Calculated properties

| compound | symmetry | system | experiment | method | remark | calculated VBM–CBM gap [eV] |
|---|---|---|---|---|---|---|
| CdGeSb2Te5 | P3m1 | +2% isotropic strain within the (0001) plane | - | PBE0@PBE | doubtful: the step to a band edge, which was taken from another method's bands, may not hold here | 0.99 |
| Ag2TaNbO6 | R3 | -2% isotropic strain within the (0001) plane | - | PBE | - | 1.78 |
| Ge5Sn7 | P3m1 | - | - | HSE06 | doubtful: the k-points may have missed a band edge, or a crossing of bands | 0.38 |
| Nb5P6 | P63/mcm | - | - | RPBE | - | 0.00 |
| PdNi3Pt2Si2 | Pm | - | - | PBEsol | - | 0.00 |
| CuH | P63mc | - | - | GW (G₀W₀@PBEsol) | - | 1.00 |
| In6AlP2As5 | Cm | - | - | PBEsol | doubtful: the gap is so narrow that the bands may be crossed or inverted | 0.14 |
| wurtzite ZnO | - | -1.6% isotropic strain within the (0001) plane | unstrained ZnO (P63mc): band gap = 3.4 eV (298 K) | HSE06@PBE | - | 2.57 |
| MnN | P63mc | -1% isotropic strain within the (0001) plane | - | r2SCAN | - | 0.00 |
| BaSrZr2O6 | Imm2 | -3% biaxial strain in the (010) plane | - | MS2 | - | 3.91 |
| Mn2Ir2SnSi | Pmn21 | +2% isotropic strain within the (001) plane | - | PBE | - | 0.00 |
| Sc3GaN4 | R-3m | - | - | PBEsol | - | 0.41 |